Simulation summary

Task: estimate the DFT (r2SCAN) result for KAlSeS (space group C2).
Answer: average distance from S to its 2 nearest neighbors 2.255 Å and average distance from Se to its 2 nearest neighbors 2.383 Å

Q: What does DFT (r2SCAN) give for O2 S2 Sn1 Sr2 (space group C2/m, No. 12)?
A: The average distance from S to its 2 nearest neighbors is 2.663 Å.